Simulation summary

When the Al₃Sc(111)/N-terminated TiN(111) coincidence interface with an interstitial C atom (solute coverage 1 atom per 0.87 nm², 1:4 coincidence cell, 0° rotation, TiN strained -3.4% and -3.4%) is calculated with DFT (PBEsol) (remark: not checked against measurements; an idealized interface, with no sites tried inside the TiN), the lowest segregation energy relative to an interstitial site in bulk Al₃Sc (negative = favored) is 0.11 eV.